DFT results

r²SCAN+D3(BJ) predicts that a neutral missing As atom (v_As) (site 2 of 2) in Al₄PAs₃ in #38 (cell size N_atoms = 32) has a M_tot per cell of 1 Bohr magnetons and a maximum atom-resolved spin moment of 0.071 Bohr magnetons.

r²SCAN predicts that Mg replacing Al (Mg_Al) (site 1 of 4) in GaAl₂N₃ in #156 (1/16 substitution) (remark: doubtful: the moment doesn't fit the electron count, so bands are partly filled on this k-mesh) has a M_tot per cell of 0.727 Bohr magnetons and a maximum atom-resolved spin moment of 0.133 Bohr magnetons.

GGA-PBEsol predicts that neutral interstitial Al (Alᵢ) in AlInO₃ in #194 (cell size N_atoms = 30) (remark: doubtful) has a M_tot per cell of 0.278 Bohr magnetons and a maximum atom-resolved spin moment of 0.030 Bohr magnetons.

GGA-PBE predicts that a neutral As vacancy (site 3 of 3) in In2Al3As5 in C2 (40-atom cell) (remark: doubtful) has a M_tot per cell of 0.928 Bohr magnetons and a maximum atom-resolved spin moment of 0.068 Bohr magnetons.

PW91 gives Co replacing Cu (Co_Cu) in CuNaO in #139 (1/12 substitution) (remark: doubtful) a M_tot per cell of 2 Bohr magnetons.

r²SCAN predicts that In replacing Cd (In_Cd) in CdCsBr₃ in #194 (1/6 substitution) has a M_tot per cell of 0.999 Bohr magnetons and a maximum atom-resolved spin moment of 0.377 Bohr magnetons.

r²SCAN gives a neutral missing Ga atom (v_Ga) (site 3 of 3) in Al₂Ga₃As₅ in #160 (cell size N_atoms = 40) (remark: doubtful: the moment doesn't fit the electron count, so bands are partly filled on this k-mesh) a M_tot per cell of 0.663 Bohr magnetons and a maximum atom-resolved spin moment of 0.155 Bohr magnetons.

r²SCAN gives a neutral Cd vacancy in MgCdSn2O6 in R3 (40-atom cell) a M_tot per cell of 2 Bohr magnetons and a maximum atom-resolved spin moment of 0.350 Bohr magnetons.

GGA-PBEsol predicts that N substituting for O (next to 1 Ge) in Ni4TiGeO8 in F-43m (12.5% N) (remark: not the ground state) has a M_tot per cell of 7 Bohr magnetons and a maximum atom-resolved spin moment of 1.484 Bohr magnetons.

r²SCAN+D3(BJ) gives a neutral Ga-on-Te antisite (site 2 of 3) in Ga4Te3Se in P3m1 (32-atom cell) (remark: doubtful: the moment doesn't fit the electron count, so bands are partly filled on this k-mesh) a M_tot per cell of 0.788 Bohr magnetons and a maximum atom-resolved spin moment of 0.150 Bohr magnetons.

r²SCAN gives a neutral missing Zn atom (v_Zn) in Zn₂Mg₃O₅ in #139 (cell size N_atoms = 50) (remark: doubtful: the moment doesn't fit the electron count, so bands are partly filled on this k-mesh) a M_tot per cell of 0.667 Bohr magnetons and a maximum atom-resolved spin moment of 0.109 Bohr magnetons.

GGA-PBEsol gives a neutral Sb vacancy (next to 2 Al and 2 Ga) in Ga2Al2PSb3 in P-4m2 (32-atom cell) (remark: doubtful) a M_tot per cell of 0.185 Bohr magnetons and a maximum atom-resolved spin moment of 0.012 Bohr magnetons.

GGA-PBE gives a neutral missing F atom (v_F) in LiF₂H in #166 (-2% biaxial epitaxial strain on (0001) (ordered-phase indexing), 32-atom simulation cell) a M_tot per cell of 1 Bohr magnetons.

PBE+D3(BJ) gives Bi replacing Zr (Bi_Zr) in ZrTi₂S₆ in #164 (1/4 substitution) (remark: doubtful) a M_tot per cell of 0.394 Bohr magnetons and a maximum atom-resolved spin moment of 0.040 Bohr magnetons.

GGA-PBEsol gives Au substituting for Cd in defect chalcopyrite CdGa2Se4 in I-4 (1 in 5) (remark: doubtful) a M_tot per cell of 0.343 Bohr magnetons and a maximum atom-resolved spin moment of 0.069 Bohr magnetons.

r²SCAN gives a neutral missing Sc atom (v_Sc) in InScN₂ in #31 (cell size N_atoms = 32) a M_tot per cell of 3 Bohr magnetons and a maximum atom-resolved spin moment of 0.689 Bohr magnetons.

WC predicts that Ga replacing Si (Ga_Si) (site 2 of 2) in alpha-Si₃N₄ (1/12 substitution) (remark: doubtful) has a M_tot per cell of 0.477 Bohr magnetons and a maximum atom-resolved spin moment of 0.072 Bohr magnetons.

HSE predicts that Mn replacing Cd (Mn_Cd) (next to 4 S) in Cd₂HgS₂Se in #156 (1/8 substitution) (remark: doubtful) has a M_tot per cell of 5 Bohr magnetons.

r²SCAN predicts that F replacing O (F_O) (site 4 of 5) in TaPb₂AlO₆ in #25 (8.33% F doping) (remark: doubtful) has a M_tot per cell of 0.117 Bohr magnetons and a maximum atom-resolved spin moment of 0.024 Bohr magnetons.

HSE gives a neutral missing Cs atom (v_Cs) in GaCsS₂-mC16 (cell size N_atoms = 32) a M_tot per cell of 1 Bohr magnetons and a maximum atom-resolved spin moment of 0.077 Bohr magnetons.

optB86b-vdW predicts that Pd replacing Li (Pd_Li) in AgLiO in #111 (1/8 substitution) (remark: doubtful: the moment doesn't fit the electron count, so bands are partly filled on this k-mesh) has a M_tot per cell of 0.501 Bohr magnetons and a maximum atom-resolved spin moment of 0.213 Bohr magnetons.

r²SCANh predicts that Ge replacing N (Ge_N) (site 1 of 2) in β-Sn₃N₄ (1/16 substitution) (remark: doubtful) has a M_tot per cell of 0.250 Bohr magnetons and a maximum atom-resolved spin moment of 0.020 Bohr magnetons.

LDA gives Ge replacing P (Ge_P) in PAsO₄ in #62 (1/8 substitution) a M_tot per cell of 1.001 Bohr magnetons and a maximum atom-resolved spin moment of 0.519 Bohr magnetons.

r²SCAN gives a neutral Cu interstitial in diamond cubic Si in Fd-3m (32-atom cell) (remark: doubtful) a M_tot per cell of 0.400 Bohr magnetons and a maximum atom-resolved spin moment of 0.036 Bohr magnetons.